{"formula": "In2O3 (Ia-3) with Pb on 3.12% of the In sites (9.5×10²⁰ cm⁻³)", "case": "periodic array of neutral dopants, site beside 6 O, at the undoped r2SCAN lattice, site symmetry 2, no spin-orbit coupling", "xc": "r²SCAN", "remark": "not checked against measurements; another form is close in energy, and other methods may prefer it; its carriers are neither clearly free nor bound", "shift of the lowest majority-spin component of the split CBM relative to the undoped CBM [eV]": -0.286, "share of spectral weight held by the lowest level resulting from the splitting of the majority-spin CBM [%]": 87, "ΔE on doping (2nd-lowest sublevel of the split CB edge, majority spin) [eV]": 1.271, "spectral weight of the second-lowest level into which the conduction band edge splits, majority spin [%]": 12}
{"formula": "gas-phase reaction Pd(PF3)3 → Pd(PF3)2 + PF3", "xc": "a collision-limit estimate on ωB97M-V//PBE0-D3(BJ)", "remark": "not checked against measurements", "log10 of an upper bound on the high-pressure rate constant in s⁻¹ at 200 °C": 8.6, "log10 of an upper bound on the high-pressure rate constant in s⁻¹ at 300 °C": 10.4, "log10 of an upper bound on the high-pressure rate constant in s⁻¹ at 400 °C": 11.7}
{"formula": "trimolybdenum silicide (Mo3Si)", "sg": "Pm-3n", "case": "Ni hopping between interstitial positions", "xc": "optB86b-vdW on r2SCAN geometries", "remark": "not checked against measurements", "3D migration barrier [eV]": 0.49, "transition-state solution energy of Ni, highest saddle, vs. elemental bulk Ni [eV]": 4.96}
{"formula": "NiSi2(111)/3C-SiC(111) coincidence interface (Si/Si termination) containing interstitial F", "case": "solute coverage 1 atom per 1.13 nm², 9:13 coincidence cell, 13.9° rotation, SiC strained 2.9% and 2.9%", "xc": "r²SCAN", "remark": "this method missed its lab check; an idealized interface, with no sites tried inside the SiC; the conductor would break within itself first", "Rice-Wang embrittlement energy per solute atom, signed negative for embrittlers and positive for cohesion enhancers, solute ending up on the NiSi2 fracture surface [eV]": -1.96, "solute-induced change in the work of separation per unit area, with the solute left on the NiSi2 fracture surface [J/m^2]": -0.28}
{"formula": "monoclinic HfO2", "sg": "P21/c", "case": "Al on Hf's site next to Al on Hf's site, charge -1, spin 1/2, about C1 symmetry, nucleus: Hf with 7 O at 2.09 to 2.24 Å, 3.38 Å from the atom with the most spin", "xc": "HSE06", "remark": "this charge is never the stable one; the isotropic part lacks core polarization", "Hf-177 isotropic HFCC [MHz]": -4.45, "¹⁷⁷Hf anisotropic hyperfine parameter b (A∥ = a + 2b) [MHz]": -0.18}
{"formula": "a-GaZnO (Ga:Zn = 1:1)", "case": "Ga atom (bonded to 4 O; 3.26 Å from the defect) at an O vacancy (charge 0; the missing O was bonded to 4 Zn; nearest metals Zn at 1.8 Å, Zn at 1.8 Å, Zn at 1.9 Å, Zn at 3.0 Å and Ga at 3.3 Å)", "xc": "r²SCAN", "remark": "not checked against measurements; a learned potential made the glass; with the core hole its sign may differ", "initial-state Ga 1s core-level shift (CLS) from the mean Ga binding energy in the defect-free film [eV]": -0.01, "initial-state Ga 1s core-level shift (CLS) from the same atom's binding energy in the pristine structure [eV]": -0.02}
{"formula": "Si(110) with one H on every top Si atom and 9.6 per nm² of further H added", "case": "recoil ejection of SiH3 from the surface, 8.292 eV center-of-mass recoil of SiH3 along the outward normal, with its Si atom 2.44 Å below the highest atom and 1 Si-Si bond to the substrate, cell area 1.25 nm², T = 0 K, one trajectory", "xc": "r2SCAN molecular dynamics", "magnetization integrated over the atomic spheres of the SiH3 at 7.39 fs [μ_B]": 0.00, "magnetization integrated over the atomic spheres of the SiH3 at 14.99 fs [μ_B]": 0.00, "magnetization integrated over the atomic spheres of the SiH3 at 22.61 fs [μ_B]": 0.00, "magnetization integrated over the atomic spheres of the SiH3 at 29.8 fs [μ_B]": 0.00, "magnetization integrated over the atomic spheres of the SiH3 at 37.55 fs [μ_B]": 0.00, "magnetization integrated over the atomic spheres of the SiH3 at 45.65 fs [μ_B]": 0.00}
{"formula": "(101) surface of α-cristobalite SiO2 with 4.9 Q³ silanols/nm²", "case": "band of the O-H stretch of weakly hydrogen-bonded OH bonded to Si and Zn (one mode per cell) at the reacting site before the step Zn-O-H* + HfCl4 → Zn-O-HfCl3* + HCl (earlier: ZnMe2 binds at O-H and loses Me as CH4, then H2O replaces the grafted group's Me with OH, releasing CH4), 1.6 nm² supercell", "xc": "GGA-PBEsol", "average bond length for the stretching mode [Å]": 0.985}
{"formula": "carbon (C)", "sg": "Fd-3m", "case": "substitutional Si on the C site at the 90° Shockley partial dislocation, Burgers vector 1/6⟨112⟩, line along ⟨110⟩, glide plane (111), core structure: glide set, with the double-period reconstruction, one defect per 10.1 Å of line", "xc": "HSE06 on r2SCAN geometries", "remark": "the same calculation in r2SCAN missed its lab check in Si", "defect–dislocation binding energy for q = 0, positive for attraction [eV]": 2.66}
{"formula": "In on S's site in free-standing monolayer 1T-SnS2", "xc": "r2SCAN+rVV10", "remark": "a further charge may be stable", "ground-state charge for electron chemical potential at midgap [e]": 1}
{"formula": "monoclinic zirconium dioxide", "sg": "P2_1/c", "case": "N–N defect pair (NO–NO), charge +2, spin 1, on the O site with 3 Zr at a mean 2.09 Å and the O site with 3 Zr at a mean 2.09 Å, about C1 symmetry, nucleus: Zr with 6 O at 2.08 to 2.26 Å and 1 N at 2.29 Å, 3.04 Å from the atom with the most spin", "xc": "PBEsol on HSE06 geometries", "remark": "the ground state is unsure", "⁹¹Zr quadrupole coupling constant C_Q [MHz]": -31.2, "Voronoi spin population of the atom [electrons]": 0.044}
{"formula": "Pt(111) + 11.2 I/nm² (adsorbed on the bare surface)", "case": "reaction 1/2 I2(g) → I(surface), surface unit cell of 0.80 nm²", "xc": "rev-vdW-DF2//r2SCAN+rVV10", "remark": "r2SCAN+rVV10 missed its lab check; a rebuilt layer, which a real surface needn't reach; r2SCAN+rVV10's magnetism here may be an artefact", "mean energy change of the reaction on going from 7.5 nm⁻² to this coverage [eV]": -0.31}
{"formula": "rearranged form of hydroxylated tetragonal SrTiO3(001), SrO-ended, with OH that bridge two Sr and lattice OH, after replacing 5.0 OH per nm² by F", "case": "reaction OH(surface) + HF(g) → F(surface) + H2O(g), 1.21 nm² cell", "xc": "HSE06//r2SCAN+rVV10", "remark": "not checked against measurements", "mean reaction energy between zero coverage and this coverage [eV]": -0.69, "mean energy change of the reaction on going from 3.3 nm⁻² to this coverage [eV]": -0.50}
{"formula": "zircon (ZrSiO4)", "case": "substitutional N impurity at the O site (NO), charge +3, spin 1, about C1 symmetry, nucleus: O with 1 Si at 1.62 Å and 2 Zr at 2.16 to 2.27 Å, 2.53 Å from the atom with the most spin", "xc": "HSE06", "remark": "this charge is never the stable one; a lower, rearranged state exists", "integrated p spin density inside the atomic PAW sphere [electrons]": 0.043}
{"formula": "a-InGaO (In:Ga = 1:5)", "case": "In atom (bonded to 6 O; 3.43 Å from the defect) at an O vacancy (charge +2; the missing O was bonded to 1 In and 2 Ga; nearest metals Ga at 2.5 Å, In at 2.7 Å, In at 3.4 Å, Ga at 3.6 Å and Ga at 3.7 Å)", "xc": "r²SCAN", "remark": "such values missed their lab check, which had only other elements; a learned potential made the glass; includes a lasting rearrangement of the glass", "¹¹⁵In quadrupole coupling C_Q (eQV_zz/h) [MHz]": -150, "quadrupolar asymmetry": 0.75}
{"formula": "Sr-doped m-HfO2 (P21/c), 3.12 cat% Sr, with 1.56% compensating O vacancies", "case": "epitaxial constraint: polar phase (001), biaxial strain +2%, orientation of lowest energy for this phase, 1 SQS, Hf31SrO63", "xc": "HSE06 on r2SCAN+rVV10 geometries", "remark": "not checked against measurements", "highest occupied state relative to that of the polar Pca2_1 film (anion alignment) [eV]": 0.02, "conduction-band-minimum shift from the polar Pca21 film's value, anion-aligned [eV]": 0.30}
{"formula": "a regular Si-Si bond with added H and OH near the interface of SiO2 on Si(001) (model 3)", "case": "1.6 Å into the Si from interface 1", "xc": "HSE06", "remark": "one site in one model; its depth differs with its charge", "net spin magnetic moment in charge state 0 [μ_B]": 0.00}
{"formula": "bare RuAl(110)", "case": "ordered monolayer of the thiol C18H38S (R-SH → RS* + ½ H2, R = octadecyl), 3.99 molecules per nm², 1 per cell", "xc": "optB88-vdW on rev-vdW-DF2 geometries", "remark": "not checked against measurements; r2SCAN+rVV10's magnetism here may be an artefact; noisy by about 0.05 eV", "surface work function prior to functionalisation [eV]": 4.92}
{"formula": "interstitial O atom in the vicinity of the a-Al2O3/a-SiO2 interface", "case": "distance to interface 2 = 0.9 Å, in a-Al2O3, CN(Al) = 4 at q = +2, CN(Al) = 4 at q = -2", "xc": "r²SCAN", "remark": "one site in one model; the defect moves or rebonds away from this site; a charge may be bound only by the small cell; the same calculation in HSE06 missed its lab check", "effective correlation energy U_eff at charge state -1 [eV]": -0.02}
{"formula": "Zn_Si point defect close to the interface of amorphous SiO2 on amorphous InGaZnO4", "case": "0.5 Å deep in the a-SiO2 layer measured from interface 2, bonded to 4 O", "xc": "HSE06", "remark": "one site in one model; includes a wider rearrangement of the stack; involves a charge at which the stack's own anions bond to each other; not converged with the cell's size; this method missed its lab check", "effective correlation energy U_eff at charge state -1 [eV]": 0.34}
{"formula": "rhombohedral perovskite LAO", "case": "substitutional Ti impurity at the Al site (TiAl)", "xc": "DD-RSH-CAM", "remark": "less sure for a partly filled d or f shell; r2SCAN misplaces the host's 4f levels; the host's gap may be too wide; this method missed its lab check", "(+1/0) defect level above the top of the valence band [eV]": 4.55, "(+1/0) defect level below the bottom of the conduction band [eV]": 1.87, "(0/-1) defect level above the top of the valence band [eV]": 6.22, "(0/-1) defect level below the bottom of the conduction band [eV]": 0.20}
{"formula": "O interstitial in amorphous Ga2O3", "xc": "HSE06 (relaxed in HSE06)", "remark": "a learned potential made the glass; not checked against measurements; a lower hop is often missed", "standard deviation over sites of the lowest single-hop barrier (charge -2, the spare oxide ion moves on) [eV]": 0.42}
{"formula": "NH2 adsorbed on I-precovered Mo(321) with 6.3 I atoms per nm²", "case": "1.11 nm² surface supercell", "xc": "rev-vdW-DF2", "minimum adsorbate–surface N–Mo distance [Å]": 2.11, "max. N-H bond length (adsorbate) [Å]": 1.03}
{"formula": "adsorbate-free Co (0001) facet", "case": "C atom (bonded to H and 2 C; one of 5 alike) of intact adsorbed MgCp2, 1.19 nm⁻² coverage", "xc": "r2SCAN ΔSCF on r2SCAN+rVV10 geometries", "remark": "its lab check passed, but had no case like this; partly dissociated, with a bond stretched by over 18%; at best metastable, as a reacted form is lower", "C 1s core-level binding energy relative to E_F (calibrated against one experimental peak) [eV]": 284.24}